WAu$_6$Sn (P4/mmm) was studied in HSE06 (remark: doubtful: it includes the strain energy of another functional's geometry), where its formation energy equals 0.36 eV atom⁻¹.